First-principles data

[r2SCAN+D3(BJ)] SnSiO4 [Cmmm, no. 65], V_Sn (q = 0) defect, 24 atoms per supercell (remark: doubtful: the moment doesn't fit the electron count, so bands are partly filled on this k-mesh): calculated width of the largest electronic gap close to EF = 2.402 eV, calculated energy gap between occupied and unoccupied states = 0.000 eV
[GGA-PBEsol] LiGaS2 [Pna21], (010) surface, 7.9 Å film: average nearest-neighbour interatomic distance = 2.271 Å, vertical distance between the film's topmost and bottommost nuclei = 6.548 Å, separation of the closest pair of atoms = 2.154 Å
[DFT-LDA] CdSbS2Cl [Pnma, no. 62], (001) slab, 12.8-Å-thick slab: electron affinity (EA) = 4.74 eV
[r2SCAN+D3(BJ)] WSSe [Pm, no. 6], V_Se (q = 0) defect (site 2 of 4), 24 atoms per supercell: mean outward NN displacement Δr around the defect = -0.060 Å, displacement d_max of the most displaced host atom = 0.076 Å
[GGA-PBEsol] anti-Ruddlesden–Popper Ca4Bi2O, (100) slab, 4.7-Å-thick slab: ionization potential (IP) = 3.29 eV
[GGA-PBE] ahrensite (ferrous orthosilicate): electronic density of states near the Fermi level (within about 0.4 eV) = 0.390 states/eV per atom, degree of spin polarisation around EF = -99.87 %, largest single-site spin moment (m_max) = 3.547 μB [measured: Fe2SiO4 (fayalite, Pnma): ordered moment = 3.88 μB (for Fe, 10 K, M1 site, canted, neutron diffraction)]
[GGA-PBE] SrHgPBr [Pmm2, no. 25], Si_P defect, 1 out of 8 (remark: doubtful: the moment doesn't fit the electron count, so bands are partly filled on this k-mesh): cell spin magnetic moment = 0.705 μB, largest single-site spin moment (m_max) = 0.081 μB
[r2SCAN meta-GGA] Sc2Al intermetallic [P6_3/mmc, no. 194], (10-10) slab, 8.4-Å-thick slab: specific surface energy = 1.52 J/m²
[r2SCAN meta-GGA] K2SnGeSb2 [P3m1, no. 156], Bi_Sn defect (site 1 of 2), 1 out of 8: unit-cell parameter a = 4.302 Å, cell parameter along the c axis = 26.07 Å, mean distance between the dopant and its 3 nearest neighbours = 2.948 Å, lattice volume change on a per-atom basis = 0.868 %
[PET-MAD-S 1.6 (machine-learned potential)] Sc2InY2N5 [Immm], (010) surface, 7.0 Å film: specific surface energy = 1.19 J/m²
[GGA-PBE] hafnium titanium tantalum oxide (HfTiTa2O8) [I4/mmm, no. 139]: calculated electronic band gap = 0.00 eV
[DFT-LDA] scheelite-type NaO4I, (001) slab, 5.7-Å-thick slab: ionization potential (IP) = 8.48 eV
[GGA-PBEsol] yttrium scandium indium nitride (YSc3In2N6) [Pmmm, no. 47]: volume = 12.2 Å^3/atom
[GGA-PBEsol] HZO [I4_1/a, no. 88], (110) slab, 3.6-Å-thick slab: calculated electronic band gap = 3.69 eV
[rev-vdW-DF2] SnPtS2Se2 [P2/m, no. 10], ultrathin sheet, 3 monolayers: harmonic average of the effective mass of holes over crystal directions = 0.768 m_e
[GGA-PBE] B2 iron rhodium [Pm-3m, no. 221], Mn_Fe defect, 25% Mn-doped: unit-cell parameter a = 3.026 Å, mean distance between the dopant and its 8 nearest neighbours = 2.620 Å, lattice volume change on a per-atom basis = 1.380 %
[HSE06@PBE] tetragonal zirconium dioxide, (100) slab, 3.6-Å-thick slab: ionization potential (IP) = 7.28 eV
[SevenNet-l3i5 (machine-learned potential)] scandium aluminum nitride (Sc7AlN8) [C2/m, no. 12], V_N (q = 0) defect (site 2 of 4), 32-atom supercell, referenced to the pure elements: formation energy = 3.22 eV
[GGA-PBE] HfZr3N4 [Fmmm]: volume = 12.0 Å^3/atom
[EAM (force field)] MgAg3 intermetallic [I4/mmm, no. 139], (100) slab, 8.1-Å-thick slab: specific surface energy = 0.80 J/m²
[GGA-PBEsol] HfVSi2Ge2 [F222]: unit-cell parameter a = 4.894 Å, unit-cell parameter b = 8.439 Å, cell parameter along the c axis = 8.709 Å, crystallographic density Dx = 7.958 g/cc, average nearest-neighbour interatomic distance = 2.581 Å, average nearest-neighbor distance around V (CN = 10) = 2.735 Å
[DFT-LDA] TiSn3S4Te4 [C2/m, no. 12] (remark: doubtful: it includes the strain energy of another functional's geometry): enthalpy of formation = -0.45 eV atom⁻¹
[GGA-PBE] Ta2NbN3 [Amm2], (010) surface, 8.8 Å film: calculated electronic band gap = 0.00 eV
[PBE+D4] strontium calcium fluoride (Sr2CaF6) [P-3m1, no. 164], (11-20) slab, 7.9-Å-thick slab (remark: doubtful: it includes the strain energy of another functional's geometry): specific surface energy = 0.60 J/m²
[DFT-LDA] indium gallium aluminum oxide (InGaAl2O6) [Cm, no. 8]: harmonic average of the effective mass of holes over crystal directions = 3.120 m_e
[PET-OMat-S (machine-learned potential)] iron nickel boride (FeNiB2) [Pmn2_1, no. 31]: enthalpy of formation = -0.30 eV atom⁻¹
[r2SCAN meta-GGA] orthorhombic MnP [Pnma]: net spin moment = 0.81 μB per atom [measured: saturation moment per atom = 0.645 μB (MnP type, in a saturating field, ferromagnetic state; metamagnetic below 50 K)]
[r2SCAN+D3(BJ)-ATM] Hf2ZrSe6 [R-3], sheet, 1 layer: calculated electronic band gap = 0.93 eV
[PET-OMAD-S (machine-learned potential)] PdCoO2 delafossite, (11-20) slab, 5.6-Å-thick slab: specific surface energy = 1.70 J/m²
[GGA-PBE] SrCaGe [Pnma], (100) surface, 8.2 Å film: electron affinity (EA) = 2.14 eV
[GGA-PBEsol] Cs2Li2SiO4 [P-1, no. 2]: calculated electronic band gap = 3.69 eV
[HSE06 hybrid DFT] PbZnSSe [P3m1, no. 156], (11-20) slab, 7.9-Å-thick slab (remark: doubtful: the cells may differ in a second way, such as a distortion that only some of them made, so their differences needn't come from the stated change): electron affinity (EA) = 3.59 eV